Computed values

With PBEsol ΔSCF on r²SCAN+rVV10 geometries, we obtain for a C atom (in a molecule with no bond to the surface; bonded to 3 C and Hf; one of 2 alike) of intact adsorbed Hf(MeCp)2Me(OMe) on (101) surface of α-cristobalite SiO₂ with a single-silanol density of 4.9 nm⁻² (coverage 0.61 per nm²) (remark: not checked against measurements) a core-level C 1s binding-energy shift (relative to C bonded to 3 C and Hf in gaseous Hf(MeCp)2Me(OMe)) of 0.08 eV.
Calculations on a C atom (bonded to H and 2 C, and to Ru of the surface; C-C 1.42 to 1.51 Å, C-surface Ru 2.17 Å) of intact adsorbed thiophene on O-precovered Ru(0001) (0.25 ML, hcp sites, 2×2) (coverage 0.99 per nm²) with RPBE ΔSCF on r²SCAN+rVV10 geometries (remark: not checked against measurements; partly dissociated, with a bond stretched by over 18%; a bond of the surface opens) yield a core-level C 1s binding-energy shift (relative to C bonded to H and 2 C in gaseous thiophene, after adding the adsorbate-free surface's work function) of -1.45 eV.